r²SCAN+rVV10 gives interstitial O in h-BN (P63/mmc) a shortest O–B bond length, q = -2 of 1.57 Å.